## BaGaO(BO$_{3}$) (P$\bar{6}$)
r2SCAN meta-GGA results
D$_{calc}$: 5.18 g/cc
energy relative to competing phases: 59 meV atom⁻¹
cohesive energy: 5.82 eV atom⁻¹

## CsMo2SbO8 (Pccm)
r2SCAN meta-GGA results
D$_{calc}$: 4.86 g/cc
cohesive energy: 5.09 eV atom⁻¹